Calculated properties

RPBE ΔSCF on r2SCAN+rVV10 geometries run on clean NiSi(010) (Pnma setting, b the shortest axis), surface Ni atom (bonded to 4 Si, and to Cl of the adsorbate; 0.1 Å above the adsorbate-free surface's top heavy atom) beside reacted Si2Cl6 (split into Cl4Si2 (on Ni and Si) and 2 × Cl (on Si)), surface coverage 0.89 nm⁻² (remark: its lab check passed, but had no case like this; the thin slab distorts; the surface is metastable, as it has a lower form; other products may be lower) finished: core-level Ni 2p3/2 binding-energy shift (relative to the substrate's own line) = -0.88 eV